NaIO₃ (R3c, rhombohedral) by r2SCAN => net magnetic moment μ 0.00 Bohr magnetons per atom
CsH (Cmcm, orthorhombic), temperature: 600, bands: hse06, doping: 20 by Boltzmann transport at a constant relaxation time (r2SCAN's bands fitted to HSE06's, with spin-orbit coupling) => S (n-type, 10²⁰ cm⁻³, 600 K, constant τ) -207 μV K⁻¹, electron conductivity effective mass m*_c (n = 10²⁰ cm⁻³, T = 600 K) 0.46 m0, Fermi surface complexity factor at 600 K for an electron concentration of 10²⁰ cm⁻³ 3.7, n-type PF_max (600 K, τ = 10 fs) 29.9 μW/(cm K²), maximum n-type power factor along the best axis at 600 K (τ = 10 fs) 33.4 μW/(cm K²), best-to-worst-axis S²σ ratio at 600 K, at the electron concentration that maximises the best-axis S²σ 1.3